- tin-doped ZrO₂, monoclinic P21/c polymorph, 6.25% cation-site doping, lattice-matched to the polar phase's (001) plane under 0% biaxial strain, own minimum-energy orientation, cation disorder from a single Zr₃₀Sn₂O₆₄ SQS: r2SCAN+rVV10 unit-cell angle β 98.4 °, volume per cation site 34.78 Å3, mean in-plane stress (tensile positive) -0.3 GPa
- ZrO₂ with the monoclinic P21/c structure and dual cation substitution by Ge (3.12%) and Sn (3.12%), zero stress, one Zr₃₀GeSnO₆₄ special quasirandom structure (SQS): r2SCAN+rVV10 unit-cell angle β 98.9 °, volume per cation site 35.03 Å3
- P21/c-phase HfO₂ doped with strontium (3.12% of cations), with oxygen vacancies on 1.56% of oxygen sites for charge compensation and on another 3.12% without compensation, zero stress, one Hf₃₁SrO₆₁ special quasirandom structure (SQS): r2SCAN+rVV10 unit-cell angle β 98.9 °, volume per cation site 34.26 Å3
- monoclinic P21/c HfO₂ with 6.25% cation-site Lu doping and 1.56% of O sites vacant for charge compensation, lattice-matched to the polar phase's (001) plane under -2% biaxial strain, own minimum-energy orientation, cation disorder from a single Hf₃₀Lu₂O₆₃ SQS: r2SCAN+rVV10 unit-cell angle β 98.0 °, volume per cation site 33.47 Å3, mean in-plane stress (tensile positive) -9.9 GPa